First-principles data

Q: What does DFT-r2SCAN give for cubic CoSi2 (Fm-3m) (CaF2-type, (110) biaxial tension, equal in-plane strains, zero out-of-plane normal stress) (remark: past the first instability in r2SCAN)?
A: The strain along the plane normal under 14% biaxial strain is -15.9 %, the strain along the plane normal under 14.5% biaxial strain is -17.2 %, the strain along the plane normal under 15% biaxial strain is -18.4 % and the strain along the plane normal under 16% biaxial strain is -20.9 %.

Task: estimate the r2SCAN-D4//ωB97X-D3(BJ) result for gaseous Pd(allyl) (name: (allyl)palladium) (remark: not checked against measurements).
Answer: ionization energy without geometry relaxation 6.49 eV, adiabatic ionisation energy 6.35 eV, adiabatic EA (anion rearranges during geometry optimization) 0.99 eV and vertical detachment energy (VDE) of the structurally rearranged anion 1.27 eV

Q: What does r2SCAN+rVV10 give for individual Zr atom on free-standing graphene with a pore-6 defect (six atoms of one ring removed) and 6 O substitutionals on the rim sites (adsorption minimum, periodically repeated 66-atom sheet)?
A: The Φ (atom side) is 3.32 eV.

Task: estimate the ωB97X-D3(BJ) result for gaseous SiOI⁺ (singlet, cation of: iodooxosilicon).
Answer: zero point energy (ZPE) 0.132 eV

Q: What does RPBE//r2SCAN+rVV10 give for the reaction CH3O3S* → CH3O2S* + O* at a full inhibitor layer of methanesulfonic acid (bound by MeSO3H → CH3SO3* + ½ H2; 5.7 per nm²) on bare Ru(0001) (1.57 nm² cell) (remark: r2SCAN+rVV10 missed its lab check on layers' densities and losses; the products may lie far above their lowest places)?
A: The reaction energy excluding product desorption is 1.35 eV.

Task: estimate the DFT-r2SCAN result for N on a lattice site complexed with an O interstitial (N_Ge–O_i) in Ge (energetically preferred configuration in each charge state).
Answer: minimum principal component of the elastic dipole tensor, charge state +1, Fermi level at the valence band maximum (positive for expansion) -9.0 eV, middle eigenvalue of the elastic dipole tensor, charge state +1, EF at the valence band maximum (positive for lattice expansion) -7.7 eV and largest eigenvalue of the defect force-dipole tensor at charge +1, with the Fermi level at the valence band edge (positive when the defect expands the lattice) 1.4 eV

Task: estimate the DFT-HSE06 result for Zr_i migration in monoclinic HfO2 (P21/c) (path: the lowest for long-range travel along one line, charge +4) (remark: not checked against measurements).
Answer: migration energy barrier 2.21 eV

Task: estimate the HSE06 on r2SCAN+rVV10 geometries result for a bilayer of α-In2Se3-type Ga2Se3 (fourfold side down) in AbBcA BcCaB stacking (stacking sequence read from the bottom up, capital letters denote anions) (remark: not checked against measurements).
Answer: valence band maximum at 0.32 of the way from Γ to M relative to the upper vacuum level -6.627 eV, contribution of layer 1 from the bottom to the valence band maximum 0.00 %, contribution of layer 2 from the bottom to the valence band maximum 100 %, energy of the conduction band bottom at the zone centre with the top-side vacuum level set to zero -6.023 eV, CBM weight on layer 1 from the bottom 96 % and CBM weight on layer 2 from the bottom 4 %

Q: What does ωB97M-V/SMD//B3LYP-D4 with 12 explicit outer waters and a learned potential's vibrations give for the aqueous conversion of [Mn(C3H4N2)(H2O)5]²⁺ (octahedral, sextet, ligand bound by 1 ring N, protonated at ring N) to [Mn(C3H4N2)(H2O)6]²⁺ (pentagonal bipyramidal, sextet, ligand bound by 1 ring N, protonated at ring N) (balanced by liquid water; ligand, in any protonation state: imidazole) (remark: not checked against measurements; unsure by about 10 kJ/mol)?
A: The ΔG° at 25 °C is 35.0 kJ/mol.

Q: What does ωB97M-V without VV10//ωB97X-D3(BJ) give for gaseous cod (name: 1,5-cyclooctadiene)?
A: The permanent dipole moment (PDM) is 0.26 D and the rotationally averaged electronic polarisability in the static limit is 14.1 Å^3.

Q: What does r2SCAN-D4/SMD//B3LYP-D4 give for the aqueous cleavage of the Sb-O bond of Sb(OH)2-OSb(OH)2 (a cluster model of the native oxide of a III-V compound of Sb) by HF2⁻ (3 added explicit waters, c(etchant) = 1 mol/L, along the associative path) (remark: this method missed its lab check; no saddle was found, so a constrained structure stands in for it)?
A: The Gibbs energy ΔG of the Sb–O bond-breaking transition state TS3 at 25 °C referenced to infinitely separated reactants is 8.9 kJ/mol.

Task: estimate the r2SCAN on HSE06 geometries result for O on C's site next to a vacancy of C in 3C-SiC (F-43m) (3C polytype, charge +1, spin 1/2, about Cs symmetry, nucleus: Si with 3 C at 1.87 to 1.91 Å and 1 Si at 2.63 Å, with the most spin, mean of 2 alike).
Answer: ∫(ρ↑ − ρ↓) dV over the atom's Voronoi cell 0.222 electrons

Q: What does rev-vdW-DF2 give for the dissociation of adsorbed CH2CHNH2 into adsorbed CH2CHNH and H on the Al/Ni-terminated NiAl(110) surface?
A: The stretched N-H bond length in the TS geometry (bond breaking) is 1.54 Å, the ν_imag of the transition state (magnitude, slab frozen) is 829 cm-1, the net QTAIM charge on the adsorbate in the transition state is -0.82 e and the change in forward activation energy on including zero-point energy is -0.23 eV.

Q: What does LAK on r2SCAN geometries give for an H that isn't a hydroxyl's at an O vacancy holding one H (charge 0; with one electron trapped on metals) in amorphous oxide with a metal composition of In:Ga:Zn = 1:3:2 (remark: not checked against measurements; a learned potential made the glass; such forms are almost never the stable ones; some sites may ionize in a larger cell)?
A: The ¹H isotropic hyperfine coupling a_iso averaged over 18 sites is 72 MHz, the minimum isotropic ¹H hyperfine coupling constant over 18 sites is -1 MHz, the maximum isotropic ¹H hyperfine coupling constant over 18 sites is 223 MHz, the 1σ dispersion in the isotropic part of the ¹H hyperfine tensor over 18 sites is 73 MHz, the isotropic ¹H hyperfine coupling (mean over the 3 sites where it's bonded to 1 Ga) is 47 MHz and the isotropic ¹H hyperfine coupling (mean over the 5 sites where it's bonded to 2 Ga) is 40 MHz.

Q: What does r2SCAN ΔSCF on r2SCAN+rVV10 geometries give for a surface Ga atom (bonded to 3 O, and to O of the adsorbate; 2.0 Å below the adsorbate-free surface's top heavy atom) beside reacted MoO2Cl2 (split into ClMoO2 (on Ga and O) and Cl (on Zn)) on InGaZnO4 (amorphous, bare surface) (0.86 nm⁻² coverage) (remark: its lab check passed, but had no case like this; one small patch, and a learned potential made the glass; other products may be lower)?
A: The EB(Ga 2p3/2) − EB(substrate Ga 2p3/2) is 0.63 eV, the ΔBE_initial(Ga 2p3/2) vs. substrate peak is 0.45 eV and the core-hole screening contribution to the Ga 2p3/2 BE shift relative to the substrate signal is 0.18 eV.

Task: estimate the rev-vdW-DF2 result for benzene adsorbed on bare cubic TaN(100), distorted (molecular adsorption, coverage 0.65 nm⁻²) (remark: the same calculation in r2SCAN+rVV10 missed its lab check; the thin slab distorts; the surface is metastable, as it has a lower form).
Answer: adsorption energy, defined as E(adsorbate/surface) − E(surface) − E(free adsorbate) -1.72 eV

Q: What does scalar-relativistic LDA give for an isolated neutral F–In atom pair (lowest-lying state found, measured from the free-atom dissociation limit) (remark: not checked against measurements)?
A: The interaction energy ΔE_int at 0.2 Å is 8180.1 eV, the interaction energy ΔE_int at 0.25 Å is 5035.6 eV, the interaction energy ΔE_int at 0.3 Å is 3295.4 eV, the interaction energy ΔE_int at 0.35 Å is 2280.4 eV, the interaction energy ΔE_int at 0.4 Å is 1641.7 eV and the interaction energy ΔE_int at 0.45 Å is 1197.5 eV.

Task: estimate the RPBE on r2SCAN+rVV10 geometries result for one Ga atom on free-standing pristine monolayer GaSe (remark: the same calculation in r2SCAN+rVV10 missed its lab check; may not be converged).
Answer: maximum binding energy over all sites, relative to the free atom (positive = bound) 0.48 eV and saddle-point energy for passing through, measured from the free-atom limit 1.12 eV

Q: What does B2GP-PLYP-D3(BJ)//ωB97X-D3(BJ) give for the gas-phase dissociative ionization e⁻ + NHSiMe3 → (CH3)3SiN + H⁺ + 2 e⁻ (parent molecule: trimethylsilylaminyl radical) (remark: not checked against measurements)?
A: The reaction threshold energy from thermochemistry at 0 K is 17.60 eV.

Q: What does ωB97M-V//ωB97X-D3(BJ) give for gaseous MoMe2 (name: dimethylmolybdenum) (remark: a ground state's spin is unsure)?
A: The Mo 4d component of the MO hosting the attached electron after geometry relaxation of the anion is 48 %, the Mo 5s component of the MO hosting the attached electron after geometry relaxation of the anion is 47 % and the r_rms of the extra electron's orbital in the relaxed anion is 1.8 Å.

Task: estimate the scalar-relativistic ωB97M-V result for an isolated neutral Ir–Pt atom pair (lowest-energy state found, zero impact parameter, as a function of c.m. collision energy) (remark: not checked against measurements; lacks spin-orbit coupling, which matters here).
Answer: r_min at 1 eV 1.873 Å, r_min at 3 eV 1.807 Å, r_min at 10 eV 1.665 Å, r_min at 30 eV 1.479 Å, r_min at 100 eV 1.236 Å and r_min at 300 eV 1.012 Å

Task: estimate the HISS result for an O vacancy in amorphous Ga-Zn oxide (Ga:Zn = 1:1) (162-atom sample no. 8, Fermi level at the conduction band minimum, against ½O2) (remark: a learned potential made the glass; not checked against measurements).
Answer: combined formation (lowest) and long-range migration energy, E_f + Eb, in the +2 charge state 6.14 eV

Q: What does r2SCAN on HSE06 geometries give for interstitial Ga in zinc-blende GaP (F-43m) (charge +2, spin 1/2, about Td symmetry, nucleus: P with 4 Ga at 2.33 to 2.37 Å, 4.57 Å from the atom with the most spin, mean of 12 alike) (remark: the isotropic part lacks core polarization)?
A: The ³¹P Fermi contact hyperfine constant is 11.5 MHz and the ³¹P anisotropic hyperfine coupling constant b (A∥ = a + 2b) is 2.16 MHz.

Q: What does rev-vdW-DF2 give for the reaction CCC* → C2* + C* on Al-terminated θ-CuAl2(001) (remark: the surface itself rearranges; a much lower path may exist)?
A: The length of the breaking C-C bond at the TS is 1.97 Å, the ν_imag of the transition state (magnitude, slab frozen) is 351 cm-1, the net QTAIM charge on the adsorbate in the transition state is -4.24 e and the change in forward activation energy on including zero-point energy is -0.09 eV.

Task: estimate the CCSD(T)//ωB97X-D3(BJ) result for the gas-phase dissociative electron attachment e⁻ + AsO2F → AsOF⁻ + O (remark: not checked against measurements).
Answer: reaction threshold energy from thermochemistry at 0 K 1.51 eV

Task: estimate the r2SCAN on r2SCAN+rVV10 geometries result for a surface Si atom (bonded to 4 N; 3.6 Å below the adsorbate-free surface's top heavy atom) beside intact adsorbed BuNH2 on Si3N4 (amorphous, 4.3 NH2 + 4.3 NH per nm²) (0.86 nm⁻² coverage) (remark: one small patch, and a learned potential made the glass; the surface is metastable, as it has a lower form; a bond of the surface opens).
Answer: ground-state Bader charge of Si 3.06 e and atoms-in-molecules (AIM) charge on Si with the core vacancy present and its charge counted 2.98 e

Q: What does r2SCAN+rVV10 with HSE06 band edges + a hydrogenic model with r2SCAN's band mass give for interstitial Cu in In3AlAs4 (P-43m) (an ordered alloy, in the growth that favours it most, with chemical potentials relative to the elements of 0 eV for Cu) (remark: a lower state may be missing; not checked against measurements)?
A: The formation energy in the 0 charge state with the Fermi level at the valence band maximum is 1.48 eV.

Task: estimate the PBEsol on rescaled r2SCAN geometries result for cleavage through a sheet of Al on Si sites in the (111) plane of Si (Fd-3m) (1.95 Al per nm² or 1 per 4 primitive cells of the plane, neutral cell, cut between atomic planes 2.36 Å apart) (remark: not checked against measurements; may be of another magnetic state).
Answer: change in the work of rigid separation from the pure host value, per aluminum atom -0.55 eV, maximum traction under rigid separation (estimated at the r2SCAN peak-traction opening) 20.2 GPa and relative change in maximum cleavage stress with respect to the pristine crystal, estimated at the separation where the r²SCAN traction peaks -5.5 %

Task: estimate the B2GP-PLYP-D3(BJ)//ωB97X-D3(BJ) result for gaseous Ni(CO)3(N2) (name: tricarbonyl(dinitrogen)nickel) (remark: not checked against measurements; the double hybrid and the other functionals disagree; an electronic state is unsure).
Answer: ionization energy without geometry relaxation 10.24 eV

Q: What does r2SCAN+rVV10//rev-vdW-DF2 give for SiI2N(CH3)2(ads) on Si-terminated TiSi2(111), C54 phase (remark: the same calculation in rev-vdW-DF2 missed its lab check)?
A: The formation energy referenced to gas-phase CH4, NH3, SiH4, HI and H2 is -1.32 eV.

Task: estimate the a collision-limit estimate on PBE0-D3(BJ) result for the gas-phase reaction Co2(CO)8 → 2 Co(CO)4 (remark: not checked against measurements; the dimer is a loose pair; at the collision or kT/h limit).
Answer: log10(k∞,max/s⁻¹) at 300 °C 13.1 and log10(k∞,max/s⁻¹) at 400 °C 13.1

Task: estimate the harmonic transition-state theory on optB88-vdW//rev-vdW-DF2 result for the reaction SiCl2CH3* → CH3* + SiCl2* on Si-terminated IrSi(011) (axes b < a < c) (remark: the same calculation in rev-vdW-DF2 missed its lab check on barriers).
Answer: lg(k_fwd/s⁻¹) at 200 °C 2.7, lg(k_fwd/s⁻¹) at 300 °C 4.4, lg(k_fwd/s⁻¹) at 400 °C 5.6 and log10 of the reverse reaction rate per site in s⁻¹ at unit coverages and 300 °C 0.4